Computed values

neutral complex [MoOF$_2$(OH)(H$_2$O)$_2$] in water, distorted octahedral, S = 1/2 by B3LYP-D4/C-PCM with no outer waters (remark: a structure keeps a stray imaginary mode) => shortest Mo–F bond length 1.927 Å, longest Mo–F bond distance 1.963 Å, bond length R(Mo–O$_{oxo}$) 1.676 Å, Mo–OH bond length 1.941 Å, shortest molybdenum–water bond length 2.151 Å, length of the longest molybdenum–water bond 2.391 Å
[MoF$_5$(OH)]²⁻ anion in water, octahedral, spin multiplicity 3 by B3LYP-D4/C-PCM with no outer waters => shortest Mo–F bond length 1.969 Å, longest Mo–F bond distance 2.026 Å, Mo–OH bond length 1.944 Å
aqueous [MoO2F3(H2O)]⁻, distorted octahedral, singlet by B3LYP-D4/C-PCM with no outer waters => shortest Mo–F bond length 1.930 Å, longest Mo–F bond distance 1.995 Å, shortest bond length from Mo to oxo 1.699 Å, longest bond length from Mo to oxo 1.713 Å, bond length R(Mo–OH₂) 2.424 Å
[MoF$_5$(OH)]- (solvent: water), octahedral, one unpaired electron by B3LYP-D4/C-PCM with no outer waters => shortest Mo–F bond length 1.904 Å, longest Mo–F bond distance 1.943 Å, Mo–OH bond length 1.805 Å